Computed values

| Crystal | Case | Theory | Remark | Result |
|---|---|---|---|---|
| an isolated pair of neutral Zr and Os atoms | lowest electronic state found, the interaction energy over the bare nuclei's repulsion | scalar-relativistic r2SCAN | not checked against measurements | interatomic screening function at 0.8 Å separation 0.0114; interatomic screening function at 0.9 Å separation 0.00765; interatomic screening function at 1 Å separation 0.00507 |
| pair of neutral Sc and Sb atoms in vacuum | lowest state found, E$_{int}$/V$_{nn}$, with V$_{nn}$ the nuclear repulsion energy | scalar-relativistic r2SCAN | not checked against measurements | interatomic screening function at 0.25 Å separation 0.178; interatomic screening function at 0.3 Å separation 0.139; interatomic screening function at 0.35 Å separation 0.109; interatomic screening function at 0.4 Å separation 0.0875; interatomic screening function at 0.45 Å separation 0.0715; interatomic screening function at 0.5 Å separation 0.0593 |
| pair of neutral N and Co atoms in vacuum | lowest state found, E$_{int}$/V$_{nn}$, with V$_{nn}$ the nuclear repulsion energy | scalar-relativistic r2SCAN | not checked against measurements | interatomic screening function at 0.125 Å separation 0.424; interatomic screening function at 0.15 Å separation 0.369; interatomic screening function at 0.2 Å separation 0.279; interatomic screening function at 0.25 Å separation 0.215; interatomic screening function at 0.3 Å separation 0.170; interatomic screening function at 0.35 Å separation 0.138 |
| pair of neutral B and Ni atoms in vacuum | lowest state found, E$_{int}$/V$_{nn}$, with V$_{nn}$ the nuclear repulsion energy | scalar-relativistic r2SCAN | not checked against measurements | interatomic screening function at 0.1 Å separation 0.493; interatomic screening function at 0.125 Å separation 0.429; interatomic screening function at 0.15 Å separation 0.375; interatomic screening function at 0.2 Å separation 0.285; interatomic screening function at 0.25 Å separation 0.219; interatomic screening function at 0.3 Å separation 0.171 |
| pair of neutral Ga and Cs atoms in vacuum | lowest state found, E$_{int}$/V$_{nn}$, with V$_{nn}$ the nuclear repulsion energy | scalar-relativistic r2SCAN | not checked against measurements | interatomic screening function at 0.7 Å separation 0.0230; interatomic screening function at 0.8 Å separation 0.0159; interatomic screening function at 0.9 Å separation 0.0110; interatomic screening function at 1 Å separation 0.00775; interatomic screening function at 1.1 Å separation 0.00561; interatomic screening function at 1.2 Å separation 0.00414 |
| an isolated pair of neutral V and Ni atoms | lowest electronic state found, the interaction energy over the bare nuclei's repulsion | scalar-relativistic r2SCAN | not checked against measurements; r2SCAN's free V atom has a configuration that isn't the lowest in CCSD(T) | interatomic screening function at 0.8 Å separation 0.0152; interatomic screening function at 0.9 Å separation 0.0101; interatomic screening function at 1 Å separation 0.00655; interatomic screening function at 1.1 Å separation 0.00413; interatomic screening function at 1.2 Å separation 0.00251; interatomic screening function at 1.3 Å separation 0.00145 |
| an isolated pair of neutral Na and K atoms | lowest electronic state found, the interaction energy over the bare nuclei's repulsion | scalar-relativistic r2SCAN | not checked against measurements | interatomic screening function at 2.6 Å separation 8.16e-05; interatomic screening function at 2.8 Å separation -0.000146 |
| an isolated pair of neutral N and Pb atoms | lowest electronic state found, the interaction energy over the bare nuclei's repulsion | scalar-relativistic r2SCAN | not checked against measurements | interatomic screening function at 0.5 Å separation 0.0560; interatomic screening function at 0.6 Å separation 0.0377; interatomic screening function at 0.7 Å separation 0.0257 |
| Be + Be system (two neutral atoms in free space) | lowest state found, E$_{int}$/V$_{nn}$, with V$_{nn}$ the nuclear repulsion energy | scalar-relativistic r2SCAN | not checked against measurements | interatomic screening function at 0.6 Å separation 0.110; interatomic screening function at 0.7 Å separation 0.0872; interatomic screening function at 0.8 Å separation 0.0719; interatomic screening function at 0.9 Å separation 0.0601; interatomic screening function at 1 Å separation 0.0497; interatomic screening function at 1.1 Å separation 0.0402 |
| pair of neutral Fe and Ru atoms in vacuum | lowest state found, E$_{int}$/V$_{nn}$, with V$_{nn}$ the nuclear repulsion energy | scalar-relativistic r2SCAN | not checked against measurements | interatomic screening function at 1.2 Å separation 0.00245; interatomic screening function at 1.3 Å separation 0.00145; interatomic screening function at 1.4 Å separation 0.000813; interatomic screening function at 1.5 Å separation 0.000415; interatomic screening function at 1.6 Å separation 0.000126; interatomic screening function at 1.8 Å separation -0.000158 |
| pair of neutral N and Hf atoms in vacuum | lowest state found, E$_{int}$/V$_{nn}$, with V$_{nn}$ the nuclear repulsion energy | scalar-relativistic r2SCAN | not checked against measurements | interatomic screening function at 0.2 Å separation 0.221; interatomic screening function at 0.25 Å separation 0.168; interatomic screening function at 0.3 Å separation 0.131; interatomic screening function at 0.35 Å separation 0.103; interatomic screening function at 0.4 Å separation 0.0807; interatomic screening function at 0.45 Å separation 0.0642 |
| pair of neutral Be and Sb atoms in vacuum | lowest state found, E$_{int}$/V$_{nn}$, with V$_{nn}$ the nuclear repulsion energy | scalar-relativistic r2SCAN | not checked against measurements | interatomic screening function at 0.4 Å separation 0.113; interatomic screening function at 0.45 Å separation 0.0949; interatomic screening function at 0.5 Å separation 0.0803; interatomic screening function at 0.6 Å separation 0.0572; interatomic screening function at 0.7 Å separation 0.0402; interatomic screening function at 0.8 Å separation 0.0284 |
| pair of neutral In and Au atoms in vacuum | lowest state found, E$_{int}$/V$_{nn}$, with V$_{nn}$ the nuclear repulsion energy | scalar-relativistic r2SCAN | not checked against measurements | interatomic screening function at 1.5 Å separation 0.000959; interatomic screening function at 1.6 Å separation 0.000626; interatomic screening function at 1.8 Å separation 0.000219; interatomic screening function at 2 Å separation 1.45e-05; interatomic screening function at 2.2 Å separation -8.63e-05; interatomic screening function at 2.4 Å separation -0.000133 |
| pair of neutral Ar and Rb atoms in vacuum | lowest state found, E$_{int}$/V$_{nn}$, with V$_{nn}$ the nuclear repulsion energy | scalar-relativistic r2SCAN | not checked against measurements | interatomic screening function at 3 Å separation 5.85e-05; interatomic screening function at 3.25 Å separation 3.06e-05; interatomic screening function at 3.5 Å separation 1.81e-05 |
| pair of neutral Ga and Ta atoms in vacuum | lowest state found, E$_{int}$/V$_{nn}$, with V$_{nn}$ the nuclear repulsion energy | scalar-relativistic r2SCAN | not checked against measurements; lacks spin-orbit coupling, which matters here | interatomic screening function at 1.6 Å separation 0.000535; interatomic screening function at 1.8 Å separation 0.000204; interatomic screening function at 2 Å separation 1.89e-05; interatomic screening function at 2.2 Å separation -9.16e-05; interatomic screening function at 2.4 Å separation -0.000145 |
| pair of neutral Kr and Xe atoms in vacuum | lowest state found, E$_{int}$/V$_{nn}$, with V$_{nn}$ the nuclear repulsion energy | scalar-relativistic r2SCAN | this method missed its lab check on noble gases' repulsion below 80 eV | interatomic screening function at 0.3 Å separation 0.121; interatomic screening function at 0.35 Å separation 0.0965; interatomic screening function at 0.4 Å separation 0.0761; interatomic screening function at 0.45 Å separation 0.0608; interatomic screening function at 0.5 Å separation 0.0498; interatomic screening function at 0.6 Å separation 0.0348 |
| pair of neutral H and I atoms in vacuum | lowest state found, E$_{int}$/V$_{nn}$, with V$_{nn}$ the nuclear repulsion energy | scalar-relativistic r2SCAN | not checked against measurements | interatomic screening function at 1.2 Å separation -6.28e-05; interatomic screening function at 1.3 Å separation -0.00308 |
| pair of neutral H and O atoms in vacuum | lowest state found, E$_{int}$/V$_{nn}$, with V$_{nn}$ the nuclear repulsion energy | scalar-relativistic r2SCAN | not checked against measurements | interatomic screening function at 0.05 Å separation 0.754; interatomic screening function at 0.07 Å separation 0.684; interatomic screening function at 0.1 Å separation 0.599; interatomic screening function at 0.125 Å separation 0.541; interatomic screening function at 0.15 Å separation 0.490; interatomic screening function at 0.2 Å separation 0.398 |
| pair of neutral Fe and Pd atoms in vacuum | lowest state found, E$_{int}$/V$_{nn}$, with V$_{nn}$ the nuclear repulsion energy | scalar-relativistic r2SCAN | not checked against measurements | interatomic screening function at 0.7 Å separation 0.0225; interatomic screening function at 0.8 Å separation 0.0147; interatomic screening function at 0.9 Å separation 0.00985; interatomic screening function at 1 Å separation 0.00668; interatomic screening function at 1.1 Å separation 0.00454; interatomic screening function at 1.2 Å separation 0.00307 |
| pair of neutral Ne and In atoms in vacuum | lowest state found, E$_{int}$/V$_{nn}$, with V$_{nn}$ the nuclear repulsion energy | scalar-relativistic r2SCAN | not checked against measurements | interatomic screening function at 0.2 Å separation 0.255; interatomic screening function at 0.25 Å separation 0.196; interatomic screening function at 0.3 Å separation 0.155; interatomic screening function at 0.35 Å separation 0.126; interatomic screening function at 0.4 Å separation 0.103; interatomic screening function at 0.45 Å separation 0.0845 |
| pair of neutral Xe and Ba atoms in vacuum | lowest state found, E$_{int}$/V$_{nn}$, with V$_{nn}$ the nuclear repulsion energy | scalar-relativistic r2SCAN | not checked against measurements | interatomic screening function at 0.8 Å separation 0.0150; interatomic screening function at 0.9 Å separation 0.0110; interatomic screening function at 1 Å separation 0.00819; interatomic screening function at 1.1 Å separation 0.00625; interatomic screening function at 1.2 Å separation 0.00487; interatomic screening function at 1.3 Å separation 0.00385 |
| pair of neutral K and Y atoms in vacuum | lowest state found, E$_{int}$/V$_{nn}$, with V$_{nn}$ the nuclear repulsion energy | scalar-relativistic r2SCAN | not checked against measurements | interatomic screening function at 0.6 Å separation 0.0442; interatomic screening function at 0.7 Å separation 0.0324; interatomic screening function at 0.8 Å separation 0.0240; interatomic screening function at 0.9 Å separation 0.0176; interatomic screening function at 1 Å separation 0.0130; interatomic screening function at 1.1 Å separation 0.00976 |
| pair of neutral Cl and Te atoms in vacuum | lowest state found, E$_{int}$/V$_{nn}$, with V$_{nn}$ the nuclear repulsion energy | scalar-relativistic r2SCAN | not checked against measurements | interatomic screening function at 1.2 Å separation 0.00670; interatomic screening function at 1.3 Å separation 0.00480; interatomic screening function at 1.4 Å separation 0.00331; interatomic screening function at 1.5 Å separation 0.00218; interatomic screening function at 1.6 Å separation 0.00133; interatomic screening function at 1.8 Å separation 0.000279 |
| pair of neutral B and Se atoms in vacuum | lowest state found, E$_{int}$/V$_{nn}$, with V$_{nn}$ the nuclear repulsion energy | scalar-relativistic r2SCAN | not checked against measurements | interatomic screening function at 1.4 Å separation -0.00101; interatomic screening function at 1.5 Å separation -0.00235 |